Simulation summary

Task: estimate the GGA-PBEsol result for GaAl3BP5 (R3m) (+0.5% biaxial strain in the (10-10) plane).
Answer: effective mass of electrons 0.21 m_e